Simulation summary

Sc₂Sn (P6₃/mmc, #194) by SevenNet-l3i5 (machine-learned potential) => mean atomic volume 23 Å³ per atom
ceria (CeO2) (Fm-3m), +1.5% uniaxial strain along [001] by revTPSS => total energy per atom referenced to zero strain 2.618 meV per atom, uniaxial normal stress (compression negative) 4.418 GPa
NbTi5C6 (P-3m1) by hybrid DFT (HSE06) => calculated electronic band gap 0.0 eV
MnPSe (Pmn2₁, #31) by DFT (r2SCAN) => mass density 6.301 g/cm^3, average distance from each atom to its closest neighbor 2.275 Å, lattice constant a 2.955 Å, b-axis length 5.055 Å, cell length c 5.817 Å, mean Mn-site bond distance (CN = 6) 2.319 Å
As₂BGa₃N₂ (Cm, #8) by DFT (r2SCAN) => mean atomic volume 15 Å³ per atom
LaZnZr₂ (P4/mmm, #123) by DFT (r2SCAN) => ρλ perpendicular to the c-axis 15.61 10⁻¹⁶ Ω m², c-axis resistivity–mean free path product 26.68 10⁻¹⁶ Ω m²
AuNiPdSn (I4̄m2, #119) by mBEEF => electronic density of states near the Fermi level (within about 0.2 eV) 0.525 states/eV per atom, mean carrier speed at the Fermi energy 6.604 10⁵ m/s
Ge₃Rh₅ (Cmmm, #65) by hybrid DFT (HSE06) (remark: without LO-TO splitting) => highest Γ-point phonon frequency 310 cm-1
Ag₃As₁₁ (Cm, #8), +2% biaxial strain in the (001) plane, other dimensions held by DSH => calculated direct band gap 1.330 eV
MgSeO4 (Cmcm) by PET-OMAD-S (machine-learned potential) => lattice thermal conductivity at 300 K, averaged over x, y and z 7.046 W/(m K), isotopically pure lattice thermal conductivity κ_pure at 300 K, averaged over x, y and z 7.137 W/(m K)
BaPdSb₂ (Cmcm, #63) by DFT (r2SCAN) (remark: doubtful) => electronic density of states near the Fermi level (within about 0.2 eV) 0.300 states/eV per atom
ZnTe (zinc telluride) (F4̄3m, #216), +2.4% uniaxial strain along [110] by DFT (r2SCAN) => mass density 5.554 g/cm^3, average distance from each atom to its closest neighbor 2.648 Å, d_min(Te–first shell) 2.648 Å, first-shell Te bond distance (max.) 2.665 Å, mean ε_trans -0.652 %; vs measured: unstrained ZnTe (F-43m): density = 5.636 g/cm³ (300 K)
NiPdSrZn (R3m, #160) by HISS+SOC => calculated electronic band gap 0.0 eV
Sc2HfIr2 (P-3m1), +1.5% uniaxial strain along [11-20] by BLYP => calculated electronic band gap 0.0 eV
Al₂BiLaO₆ (R3, #146) by DFT (LDA) => elastic stiffness c33 351.0 GPa, elastic stiffness c44 106.4 GPa, polycrystalline Poisson's ratio ν (Hill average) 0.240, longitudinal sound velocity vl (polycrystalline) 6.515 km/s, S-wave velocity of the polycrystalline material 3.811 km/s, ΘD (elastic) 572.3 K
Ag₂Al₃LiTe₆ (P31m, #157) by LC-ωPBE => ΔH_mix relative to AgAlTe₂ (P3m1) and LiAlTe₂ (P3m1) -0.438 meV per atom
NaAgFeBr4 (P2/m) by DFT (r2SCAN) => highest Γ-point phonon frequency of the simulation cell 194.3 cm-1, maximum site-projected spin moment 3.629 μB, ΔH_mix relative to Ag₂FeBr₄ (Cmmm) and Na₂FeBr₄ (Cmmm) 5.178 meV per atom
KAuI₂ (potassium diiodoaurate) (C2/m, #12) by DFT (PBEsol) => lowest zone-centre optic mode frequency (negative when imaginary) 40.89 cm-1, ε∞ (isotropic average) 3.905, directionally averaged long-wavelength refractive index 1.976
AuPtTi (P4/nmm, #129) by HISS => electronic density of states near the Fermi level (within about 0.2 eV) 0.248 states/eV per atom
AsGaIn₃N₂Sb (Cm, #8) by HSE12s => electronic density of states near the Fermi level (within about 0.4 eV) 0.067 states/eV per atom, ΔH_mix relative to In₃GaN₂As₂ (Cm) and In₃GaN₂Sb₂ (Cm) -3.753 meV per atom
SbS (P-3m1), +0.75% shear strain between [11-20] and [0001] by vdW-DF-C09 => total energy per atom referenced to zero strain 0.138 meV per atom, shearing stress 0.274 GPa
LiSc2TaO6 (R3) by GW (G₀W₀@PBEsol) => calculated electronic band gap 6.4 eV
CuO₃Y (R3̄c, #167) by hybrid DFT (HSE06) => heat of formation -1.9 eV atom⁻¹
CdHg₅S₄Te₂ (P3m1, #156), +3% uniaxial strain along [11-20] by DFT (r2SCAN) => total energy per atom referenced to zero strain 2.906 meV per atom, uniaxial normal stress (compression negative) 1.119 GPa
Pb₃S₃SeSn (R3m, #160) by PET-OMAD-S (machine-learned potential) => isotropic shear modulus μ (Hill approximation) 24.34 GPa, VRH-averaged elastic modulus E 63.28 GPa, elastic stiffness c11 84.67 GPa, elastic stiffness c12 28.41 GPa, elastic stiffness c13 45.13 GPa, elastic stiffness c33 67.86 GPa
Hf2ZrGa3 (Cmmm), +0.75% biaxial strain in the (001) plane by rMS-RPBEl => mean atomic volume 18 Å³ per atom
AsGe₂Ti₃Zr₃ (P6̄2m, #189), -1% biaxial strain in the (0001) plane by DFT (PBEsol) (remark: without LO-TO splitting) => highest Γ-point phonon frequency 321 cm-1
Au₂GaIn₃Ti₂ (Fmmm, #69) by PET-MAD-S 1.6 (machine-learned potential) => heat of formation -0.3 eV atom⁻¹
Hg3Ga3SbAs2Te3 (Cm) by HISS+SOC (remark: doubtful: it includes the strain energy of another functional's geometry) => ΔH_mix relative to HgGaSbTe (R3m) and HgGaAsTe (R3m) -1.157 meV per atom
D019 Co₃W, -3% uniaxial strain along [0001], other dimensions held by r2SCAN+rVV10 => magnetic moment 0.3 μB/atom
Ti4GaSn (C2/m) by DFT (PBEsol) => electronic density of states near the Fermi level (within about 0.2 eV) 0.720 states/eV per atom, isotropic shear modulus μ (Hill approximation) 63.66 GPa, VRH-averaged elastic modulus E 163.6 GPa, isotropically averaged Drude plasma energy 3.283 eV, direction-averaged resistivity scaling figure of merit (ρ0λ) 16.81 10⁻¹⁶ Ω m², polycrystalline Poisson's ratio ν (Hill average) 0.285
AgInSTe (Cc) by hybrid DFT (HSE06) => calculated direct band gap 1.155 eV